DFT results

compound & space group & case & functional & remark & result \\
\hline
amorphous phase of In-Ga-Zn-O with 3:2:1 cation stoichiometry & - & O atom (bonded to 2 In and 1 Ga; 3.24 Å from the defect) at an O vacancy (charge 0; the missing O was bonded to 3 In; nearest metals In at 1.7 Å, In at 2.0 Å, In at 2.3 Å, Ga at 3.0 Å and Ga at 3.5 Å) & r2SCAN & not checked against measurements; a learned potential made the glass; with the core hole its sign may differ & initial-state O 1s binding-energy shift (relative to its element's mean in the defect-free film) -0.02 eV; initial-state O 1s binding-energy shift (relative to the same atom without the defect) 0.20 eV \\
bilayer of a-HfO$_2$ on top of a-InGa$_3$Zn$_2$O$_8$ & - & O atom (bonded to 1 H at 0.98 Å and 2 Hf at 2.11 to 2.18 Å; bonded to the added H; 5.2 Å into the amorphous HfO2 from the interface) at interstitial H (charge +1; 5.7 Å into the amorphous HfO2 from the interface) in a stack & r2SCAN ΔSCF on HSE06 geometries & atoms' shifts narrowly missed their lab check; one small model of the interface; includes a wider rearrangement of the stack & core-level O 1s binding-energy shift (relative to the same atom without the defect) 1.69 eV \\
RuF3(ads) on RuAl(110) with Al/Ru termination & - & - & detailed balance with unit sticking on rev-vdW-DF2 & this method missed its lab check on binding energies & log10 of the desorption rate constant in s⁻¹ (200 °C) -37.2; log10 of the desorption rate constant in s⁻¹ (300 °C) -27.4; log10 of the desorption rate constant in s⁻¹ (400 °C) -20.5 \\
mono-H-terminated diamond(100)-(2×1) with one H per dimer atom & - & etch step (*C)2(*CH)CH + CH3(g) → (*C)2(*CH)C• + CH4(g) (CH3• taking H), 1.01 nm² cell & HSE06-D3(BJ)//r2SCAN+rVV10 & its k-points omit Γ, so the gap may be too wide & calculated gap of the thin slab with its surface states (before the step) 4.62 eV; highest occupied level of the slab (before the step, relative to vacuum) -5.11 eV; lowest unoccupied level of the slab (before the step, relative to vacuum) -0.49 eV; calculated gap of the thin slab with its surface states (at the transition state) 2.69 eV; calculated gap of the thin slab with its surface states (after the step, with any gaseous product gone) 3.33 eV; highest occupied level of the slab (after the step, with any gaseous product gone, relative to vacuum) -4.79 eV \\
F_i in low-density a-InGaZnO$_4$ (ρ = 4.75 g/cm³) & - & at a site where it rests at charge -1 as a fluoride ion, with F bonded to In at 2.14 Å, In at 2.22 Å, Fermi level at the conduction band minimum, against ½F2 & DD-PBE0 & a learned potential made the glass; not checked against measurements; one site in one model & formation energy (charge -1) -3.91 eV \\
Si(001)-2×1 with all other surface sites capped by H & - & band of the bend of GeH bonded to three Si (2 modes per cell) at the reacting site after the step H2O(g) → OH* + H* (at the two atoms of one dimer (bare Si and bare Ge)), 2.4 nm² cell & PBEsol & not checked against measurements; the product may have lower forms; rough, from few k-points & infrared intensity (per cell, summed over both in-plane directions) 580 km/mol \\
defect complex of an oxygen vacancy and an added nitrogen atom near the a-Al$_2$O$_3$/a-InGaZnO$_4$ heterointerface & - & 0.2 Å into the amorphous InGaZnO4 from interface 1 & HISS & one site in one model; one charge is only metastable; the glass itself may hold the carrier; the defect moves or rebonds away from this site; includes a wider rearrangement of the stack; its depth differs with its charge; the same calculation in HSE06 missed its lab check & transition level above valence band of amorphous InGaZnO4 (+4/+3) 3.87 eV \\
clean Pt(111) & - & O atom (bonded to C, and to Pt of the surface; accepting an H bond from O) of intact adsorbed hexafluoroacetylacetone (enol), coverage 0.94 per nm² & RPBE ΔSCF on r2SCAN+rVV10 geometries & its lab check passed, but had no case like this & core-level O 1s binding energy (from the Fermi level, calibrated to one measured line) 530.26 eV \\
the gas-phase protolysis WH3F3 + H2 → WH4F2 + HF & - & - & ωB97X-D3(BJ) & - & W-F distance (reacting bond in the first reactant) 1.82 Å; W-F Mayer bond order (reacting bond in the first reactant) 1.13; Hirshfeld charge on the W in the first reactant 0.69 e; H-H distance (reacting bond in the second reactant) 0.76 Å; H-H Mayer bond order (reacting bond in the second reactant) 1.00 \\
SiO$_2$(101) surface (α-cristobalite) bearing 4.9 OH/nm² as single silanols & - & reaction O-InMe(dmp)* + O3 → O-In(dmp)(OOOMe)* (oxidant's insertion; following O-H* + InMe2(dmp) → O-InMe(dmp)* + CH4; the grafted In is bonded to one O of the surface; dmp = 3-dimethylaminopropyl), 1.63 nm² cell & rev-vdW-DF2//r2SCAN+rVV10 & not checked against measurements & reaction energy (from the separated reactants to the product) -2.73 eV \\
a shorted capacitor of polar (Pca21) HfO2 (111) between Ag(111) electrodes & - & 6 cation planes thick, fcc Ag strained to fit the film, abrupt single-domain model, polarization counted from cubic fluorite & r2SCAN+rVV10 & the same calculation in HSE06 missed its lab check; the electrode is strained by up to 7.0%; an electrode reconstructed & electron barrier (interface that the polarization points away from) 1.90 eV; electron barrier (interface that the polarization points toward) 1.32 eV; hole barrier (interface that the polarization points away from) 3.04 eV; hole barrier (interface that the polarization points toward) 3.62 eV \\
IrSi & Pnma, No. 62 & I in an interstitial position, I takes a site of Si and pushes that atom out, under 1 bar each of HI and H2, if no compound forms & r2SCAN+rVV10 on rescaled r2SCAN geometries & not checked against measurements; the lowest interstitial has a host atom off its site, which may take a high barrier to reach; the small cell strains the interstitial, raising its energy & log10 of the solubility in I atoms per host atom (100 °C) -83.9; log10 of the solubility in I atoms per host atom (400 °C) -48.9; log10 of the solubility in I atoms per host atom (800 °C) -32.5 \\